{"compound": "Ta2O5", "space_group": "Pmmn, No. 59", "method": "DFT (PBEsol)", "electron effective mass [m_e]": 0.41}
{"compound": "ScCu2GaO4", "space_group": "P-3m1, No. 164", "system": "under uniaxial strain of -0.8% in the [0001] direction", "method": "GW (G₀W₀@PBE)", "calculated smallest direct gap [eV]": 2.849}